Simulation summary

Calculations on Ge3Si2Sn3 [Cm] with OFR2 (remark: doubtful: it includes the strain energy of another functional's geometry) yield a mixing enthalpy with respect to I-42m Ge3Si5 and I-42m Ge3Sn5 of 35.62 meV atom⁻¹. With HISS, we obtain for the (110) surface of Pb5SSe2Te2 [I4mm] (8.8 Å film) a computed direct band gap of 1.609 eV. With BLYP, we obtain for the (100) surface plane of Fe-Rh-Co compound FeRh2Co [I-4m2] (7.3 Å thick film) a total magnetic moment per atom of 1.32 μB per atom. With r2SCAN, we obtain for Sc incorporated on the Ga sublattice (ScGa) in SC16 gallium arsenide (1 in every 16 substituted) a substitutional energy of -1.26 eV. Calculations on a neutral Pt-on-Co antisite defect (PtCo) in Co-Pt compound CoPt4 [I4/mmm] (25 atoms per supercell) with HSE06 (remark: doubtful) yield a total spin magnetic moment of the cell of 16.2 μ_B. With HSE06, we obtain for the (100) surface plane of SrPd2InSi (strontium palladium indium silicide) [P4/nmm] (6.5 Å thick film) (remark: doubtful: it includes the strain energy of another functional's geometry) a γ_surf of 0.86 J/m². Calculations on K3NbSe2Te2 [Fmm2] with r2SCAN yield a hole effective mass (harmonic mean over directions) of 0.796 mₑ. With PBEsol, we obtain for cubic potassium hexafluorosilicate (remark: doubtful) a hole effective mass (harmonic mean over directions) of 5.513 mₑ. With LDA, we obtain for the La-Ga-Al compound LaGa4Al [Cmcm] (remark: doubtful: it includes the strain energy of another functional's geometry) a ΔH_f of -0.34 eV per atom. Calculations on TiCuAl5 [Cm] with EAM (force field) yield a V/N of 16.2 Å3/atom. Calculations on the Ru-Co-Rh-Al compound Ru3CoRh2Al6 [Cmmm] with PBEsol (remark: doubtful: it relaxed to a cell whose proportions differ from the given one's by over 8%) yield a mean density of states in a window of roughly ±0.4 eV centred on E_F of 0.504 states/eV per atom. Calculations on Sr2Al2O5 (strontium aluminum oxide) [Ima2] with LDA (remark: doubtful: it includes the strain energy of another functional's geometry) yield a ΔH_f of -3.42 eV per atom. Calculations on a neutral O interstitial in In6AlP5Sb2 [P1] (28-atom cell, from the pure elements) with r2SCAN yield an E_f of -2.72 eV. Calculations on NiAs-type CuSn [P6_3/mmc] with WC yield a mean density of states in a window of roughly ±0.4 eV centred on E_F of 0.337 states/eV per atom. Calculations on the (10-10) surface plane of CdPb3S2Se2 [R-3m] (6.0 Å thick film) with LDA (remark: doubtful: it includes the strain energy of another functional's geometry) yield a γ_surf of 0.54 J/m². With HISS+SOC, we obtain for a neutral Te-on-S antisite defect (TeS) (next to 1 Sn and 2 Te) in a sheet of S4SnTe (36 atoms per supercell) a computed largest gap near E_F of 1.499 eV and a computed HOMO-LUMO gap of 1.499 eV. Calculations on the (110) surface plane of Zr-Al compound Zr4Al [I4/m] (19.8 Å thick film) with r2SCAN+SOC yield a mean density of states in a window of roughly ±0.2 eV centred on E_F of 1.267 states/eV per atom. With r2SCAN+D3(BJ)-ATM, we obtain for the (11-20) surface plane of Al2As4BIn [R3m] (5.9 Å thick film) (remark: doubtful: it includes the strain energy of another functional's geometry) a γ_surf of 0.65 J/m². With HSE06, we obtain for In incorporated on the Ga sublattice (InGa) in Ca-Cu-Ga compound Ca3Cu4Ga4 [I-42m] (1 in every 12 substituted) a mean density of states in a window of roughly ±0.4 eV centred on E_F of 0.381 states/eV per atom. With optB88-vdW, we obtain for the (11-20) surface plane of Mo2CoNi2Si4 (molybdenum cobalt nickel silicide) [P-3m1] (7.5 Å thick film) a mean density of states in a window of roughly ±0.2 eV centred on E_F of 0.967 states/eV per atom. With mBEEF, we obtain for the (0001) surface plane of Fr2RbSb (francium rubidium antimonide) [P6_3/mmc] (6.0 Å thick film) (remark: doubtful: it includes the strain energy of another functional's geometry) a γ_surf of 0.11 J/m². Calculations on half-Heusler RhSbZr with r2SCAN yield a G_H of 69.21 GPa, a Young's modulus E in the Hill approximation of 179.8 GPa, an elastic constant C11 of 237.2 GPa, an elastic constant C12 of 104.7 GPa, an elastic constant C44 of 71.24 GPa and a Poisson's ratio (Hill) of 0.299. With HISS, we obtain for Sr substituting for Rb in Rb2Ag2HfS4 [C222] (1 in 8) a computed HOMO-LUMO gap of 0.000 eV. Calculations on a neutral H interstitial defect (H_i) in PdCuTe4 (palladium copper telluride) [P2/m] (supercell size: 24 atoms, reference: pure elements) with HSE06 (remark: doubtful: it includes the strain energy of another functional's geometry) yield an E_f of 0.79 eV. With r2SCAN+rVV10, we obtain for the neutral Mo vacancy (VMo) (next to 3 Al, 10 Mo and 1 Ti) in Ti-Mo-Al compound TiMo6Al [C2/m] (supercell size: 24 atoms, reference: pure elements) (remark: doubtful: it includes the strain energy of another functional's geometry) an E_f of 3.18 eV. Calculations on the (110) surface plane of V-Rh-Pt compound V5RhPt4 [P4/mmm] (7.6 Å thick film) with optB88-vdW yield an electron work function of 4.97 eV. With HSE06, we obtain for the (10-10) surface plane of LaAgAl4Ge2 (lanthanum silver aluminum germanide) [R-3m] (4.9 Å thick film) a computed band-gap energy of 0.00 eV. Calculations on a neutral Ag-on-Cu antisite defect (AgCu) (next to 2 Ag, 4 Cu, 2 Ni and 4 Sn) in Ni-Ag-Cu-Sn compound NiAg5Cu6Sn4 [Pm] (supercell size: 32 atoms, reference: pure elements) with r2SCAN (remark: doubtful: it includes the strain energy of another functional's geometry) yield an E_f of 0.34 eV. With r2SCAN, we obtain for the (110) surface of Cu2HfSe3 [C2/m] (11.2 Å film) a γ_surf of 0.56 J/m². With r2SCAN+rVV10, we obtain for the Sc-Co-In compound Sc3Co2In4 [P-6] a mean density of states in a window of roughly ±0.4 eV centred on E_F of 0.523 states/eV per atom, a degree of spin polarisation around E_F of -18.24 % and a largest on-site spin moment of 0.948 μ_B. With r2SCAN, we obtain for a neutral Ru-on-Al antisite (13-fold site) in RuGa2Al6 [P31m] (27-atom cell) a mean density of states in a window of roughly ±0.4 eV centred on E_F of 0.328 states/eV per atom. Calculations on the (10-10) surface plane of Ca-Ag-Ga-Sn compound Ca3AgGa3Sn2 [P-62m] (18.8 Å thick film) with MS-B86bl (remark: doubtful) yield a mean density of states in a window of roughly ±0.2 eV centred on E_F of 0.396 states/eV per atom.